PBEsol (partly with r²SCAN force constants) + T-matrix and Boltzmann transport gives Sn on Si's site in 3C-SiC in F-43m (neutral) (remark: the same calculation in r2SCAN missed its lab check; may not be converged in the phonon mesh; rough, as it's largely extrapolated to long waves; from a small supercell, whose images affect the defect strongly) a lattice thermal conductivity at 300 K for a defect concentration of 1 × 10²¹ cm⁻³ of 65.5 W/(m·K).